Within r²SCAN + Landauer transport, nickel substituting for Co at the Σ5 (310)[001] symmetric tilt grain boundary in fluorite CoSi₂ (with 1.12 solute atoms per square nanometre) (remark: this method missed its lab check on pure metals' clean boundaries; a lower structure may exist; may not be converged) is found to have an excess specific resistance relative to the clean boundary of 0.060 fΩ m², an AR of 2.41 fΩ m², a R̄ of 65.8 % and a Landauer conductance per unit area of 0.2725 ×10¹⁵ S/m².
Within r²SCAN + Landauer transport, F at the Σ5(001) twist GB in fcc Cu (sitting substitutionally on Cu positions, solute excess counted as 1.56 solute atoms per nm²) (remark: this method missed its lab check on pure metals' clean boundaries; may not be converged) is found to have an excess specific resistance relative to the clean boundary of 0.092 fΩ m², an AR of 0.250 fΩ m², a R̄ of 21.7 % and a Landauer conductance per unit area of 0.8667 ×10¹⁵ S/m².
Si substituting for Al at the Σ5 (310)[001] symmetric tilt grain boundary in θ-CuAl2 (with 2.2 solute atoms per square nanometre) was studied in LAK + Landauer transport (remark: the same calculation in r2SCAN missed its lab check on pure metals' clean boundaries; may include another fault beside the boundary; may not be converged), where its excess specific resistance relative to the clean boundary equals 0.064 fΩ m², its AR equals 0.588 fΩ m², its R̄ equals 34.8 % and its Landauer conductance per unit area equals 0.5929 ×10¹⁵ S/m².
Within r²SCAN + Landauer transport, Ag in the Σ11 (332) symmetric grain boundary with a [1-10] tilt axis in bcc Mo (sitting substitutionally on Mo positions, solute excess counted as 4.3 solute atoms per nm²) (remark: this method missed its lab check on pure metals' clean boundaries; may not be converged) is found to have an excess specific resistance relative to the clean boundary of 0.283 fΩ m², an AR of 1.20 fΩ m², a R̄ of 59.1 % and a Landauer conductance per unit area of 0.4931 ×10¹⁵ S/m².
Within r²SCAN + Landauer transport, Al at the symmetric Σ3 (111)[1-10] tilt GB in body-centered cubic W (sitting substitutionally on W positions, solute excess counted as 2.87 solute atoms per nm²) (remark: this method missed its lab check on pure metals' clean boundaries; the functionals differ widely on the added resistance; may not be converged) is found to have an excess specific resistance relative to the clean boundary of 0.4 fΩ m², an AR of 1.87 fΩ m², a R̄ of 61.3 % and a Landauer conductance per unit area of 0.3270 ×10¹⁵ S/m².
B_i at the (111) twin boundary in NiSi (MnP structure) (with 2.63 solute atoms per square nanometre) was studied in r²SCAN + Landauer transport (remark: this method missed its lab check on pure metals' clean boundaries; may not be converged), where its excess specific resistance relative to the clean boundary equals 0.070 fΩ m², its AR equals 1.62 fΩ m², its R̄ equals 49.8 % and its Landauer conductance per unit area equals 0.3072 ×10¹⁵ S/m².
Within PBEsol + Landauer transport, tungsten at the Σ3 (111) coherent twin boundary with a [1-10] tilt axis in fcc rhodium (sitting substitutionally on Rh positions, solute excess counted as 1.33 solute atoms per nm²) (remark: the same calculation in r2SCAN missed its lab check on pure metals' clean boundaries; may not be converged) is found to have an excess specific resistance relative to the clean boundary of 0.060 fΩ m², an AR of 0.138 fΩ m², a R̄ of 23.3 % and a Landauer conductance per unit area of 1.687 ×10¹⁵ S/m².
Sn at the grain boundary of a Σ7 (321)[-111] symmetric tilt bicrystal of fcc Ir (sitting substitutionally on Ir positions, solute excess counted as 3.62 solute atoms per nm²) was studied in LAK + Landauer transport (remark: the same calculation in r2SCAN missed its lab check on pure metals' clean boundaries; may not be converged), where its excess specific resistance relative to the clean boundary equals 0.156 fΩ m², its AR equals 0.973 fΩ m², its R̄ equals 65.8 % and its Landauer conductance per unit area equals 0.6760 ×10¹⁵ S/m².
Within r²SCAN + Landauer transport, the P-on-Al substitutional defect at a CsCl-type RuAl Σ5 (210)[001] symmetric tilt CSL boundary (with 0.84 solute atoms per square nanometre) (remark: this method missed its lab check on pure metals' clean boundaries; may not be converged) is found to have an excess specific resistance relative to the clean boundary of 0.18 fΩ m², an AR of 1.99 fΩ m², a R̄ of 72.7 % and a Landauer conductance per unit area of 0.3651 ×10¹⁵ S/m².
the Mg-doped (10-13)[1-210] symmetric tilt grain boundary in hcp Ru (sitting substitutionally on Ru positions, solute excess counted as 2.25 solute atoms per nm²) was studied in r²SCAN + Landauer transport (remark: this method missed its lab check on pure metals' clean boundaries; may not be converged), where its excess specific resistance relative to the clean boundary equals 0.191 fΩ m², its AR equals 0.509 fΩ m², its R̄ equals 47.2 % and its Landauer conductance per unit area equals 0.9275 ×10¹⁵ S/m².